Within rev-vdW-DF2 on r²SCAN+rVV10 geometries, Ta single atom on defective free-standing 1H-MoSe2 monolayer with one missing Mo atom (remark: the same calculation in r2SCAN+rVV10 missed its lab check) is found to have an adsorption energy at the most stable site, relative to the isolated atom (positive = bound) of 14.28 eV and an energy change from an adatom on the pristine sheet to the most stable site of -11.95 eV.
Within PBE0-D3(BJ)//ωB97X-D3(BJ), the gas-phase dissociative ionization e⁻ + PMe2(NCO) → PMe2⁺ + NCO + 2 e⁻ (remark: not checked against measurements) is found to have a thermochemical threshold E_th(0 K) of 11.81 eV.
Within PBEsol, Y-doped antipolar orthorhombic Pbca ZrO2 with 6.25% Y on the cation sites and 1.56% charge-compensating O vacancies on the O sites (epitaxially strained to the (111) plane of the polar phase at +1% biaxial strain, in its own lowest-energy orientation, single Zr30Y2O63 SQS) (remark: not checked against measurements) is found to have a smallest pseudocubic lattice constant of 5.066 Å, an intermediate pseudo-cubic cell parameter of 5.120 Å and a longest pseudocubic axis of 5.275 Å.
Within scalar-relativistic r²SCAN, an isolated pair of neutral Pd and Ta atoms (lowest electronic state found, classical scattering by the repulsive part of the potential, by centre-of-mass energy) (remark: not checked against measurements) is found to have a σ_m at 100 eV of 4.84 Å², a σ_m at 300 eV of 3.26 Å², a σ_m at 1000 eV of 1.95 Å² and a σ_m at 3000 eV of 1.11 Å².
Within LAK on r²SCAN geometries, an O atom (bonded to 1 In, 1 Ga and 2 Zn at 1.91 to 2.27 Å) in low-density amorphous InGaZnO4 (5.24 g/cm³) (pristine, quenched model 6) (remark: such values missed their lab check; a learned potential made the glass) is found to have a ¹⁷O NMR quadrupolar coupling parameter C_Q of -3.61 MHz.
Within scalar-relativistic r²SCAN, the Co + Co system (two neutral atoms in free space) (lowest-lying state found, unrestricted orbitals) is found to have an expectation value of S² at a separation of 2 Å of 12.12.
Within transition-state theory on r²SCAN+rVV10 with PBEsol's prefactor, an isolated Mo adatom on W(110) whose top layer contains Cr at a fraction of 1/4 (remark: not checked against measurements; the slab's magnetism may be an artefact; the added element's arrangement is assumed) is found to have an adatom hop rate per path along the easy diffusion direction at 25 °C of 2.4e-08 s⁻¹, an adatom hop rate per path along the easy diffusion direction at 100 °C of 0.00024 s⁻¹, an adatom hop rate per path along the easy diffusion direction at 250 °C of 8.9 s⁻¹ and an adatom hop rate per path along the easy diffusion direction at 400 °C of 3000 s⁻¹.
oxygen vacancy near the a-HfO2/a-InGaZn4O7 interface (d_int = 1.0 Å (in a-HfO2, from interface #1)) was studied in r2SCAN (remark: one site in one model; one charge is only metastable; the defect moves or rebonds away from this site; a lower structure may be missing; the same calculation in HSE06 missed its lab check), where its E(+2/0) − E_V, with E_V of amorphous InGaZn4O7 equals 2.99 eV.
Within r²SCAN+rVV10, ML α-In2Se3 (ε_xx = ε_yy = +4%, geometry optimized from a polar structure, bottom metal CN = 4, top metal CN = 6) (remark: not checked against measurements) is found to have a shortest In–Se bond length for 4-coordinate In of 2.52 Å, a largest In-Se separation within the 4-atom coordination shell of In of 2.68 Å, a shortest In–Se bond length for 6-coordinate In of 2.72 Å and a largest In-Se separation within the 6-atom coordination shell of In of 2.92 Å.
Within LC-ωPBE-D3(BJ)/SMD//B3LYP-D4 with no outer waters, the conversion of singlet octahedral [SnCl2(OH)3(H2O)]⁻ to singlet trigonal bipyramidal [SnCl2(OH)3]⁻ in aqueous solution (balanced with H2O(l)) (remark: not checked against measurements) is found to have a standard-state Gibbs free energy change (25 °C) of -5.2 kJ mol⁻¹.
H2O adsorbed on the clean MgO(100) surface (molecular adsorption, coverage 0.71 nm⁻²) was studied in r²SCAN+rVV10, where its surface deformation energy equals 0.10 eV, its adsorbate strain energy (distortion/interaction analysis) equals 0.03 eV, its adsorbate-surface interaction energy E_int at the adsorbed geometry equals -0.78 eV, its adsorption energy contribution from nonlocal vdW correlation equals -0.10 eV, its zero-point vibrational energy difference upon adsorption equals 0.09 eV and its highest harmonic ν̃ of the adsorbate equals 3814 cm^-1.
Within r2SCAN, Na on Li's site in ferroelectric LiNbO3 (space group R3c) is found to have an unpaired electron number in the q = +4 state of 0.0, an unpaired electron number in the q = +3 state of 1, an unpaired electron number in the q = +2 state of 0.0 and an unpaired electron number in the q = 0 state of 0.0.